Simulation summary

crystal  symmetry  case  functional  result
Mg₂CdSe₂Te  Cmc2₁  -2% [100] uniaxial strain  optB86b-vdW  calculated direct gap Eg,dir 1.747 eV
K₃NaN₄Br₂  Cm  -  PET-MAD-S 1.6 (machine-learned potential)  volume per atom 23.9 Å3/atom